Computed values

With harmonic transition-state theory on optB88-vdW//rev-vdW-DF2, we obtain for the reaction Ru(acac)2(CO)2* → Ru(acac)2(CO)* + CO* on Ru(0001) precovered with 7.5 H per nm² (1.59 nm² cell, acac: acetylacetonate) (remark: the same calculation in rev-vdW-DF2 missed its lab check on clean surfaces' barriers; any barrier to entering the layer is left out; may be too fast, as any rise to the separated fragments isn't counted) a log10 of the reaction probability per collision from the gas (300 °C, if the layer doesn't block it) of 0.0. Calculations on the reaction Mo(C6H6)2* → Mo(C6H6)* + C6H6* on Mo(110) precovered with 1.1 C6H6 per nm² (1.75 nm² cell) with harmonic transition-state theory on RPBE//rev-vdW-DF2 (remark: the barrier may be too high, as the path starts above the reactants' lowest state; a lower path, on which other bonds change too, may exist; the path may rise further; any barrier to entering the layer is left out; only an estimate, as no saddle converged; may be too fast, as any rise to the separated fragments isn't counted) yield a log10 of the reaction probability per collision from the gas (300 °C, if the layer doesn't block it) of -19.4.